Within GGA-PBEsol, the band of the symmetric Ti-F stretch of F bonded to two Ti (mixed with the motion of the slab's own bonds; 6 modes per cell) on fluorinated rutile TiO2(110), with 5.2 terminal F and 5.2 bridging F per nm² (cell area 1.1 nm²) (remark: one of several forms of this termination) is found to have a mean length of the bonds involved in the stretch of 1.974 Å.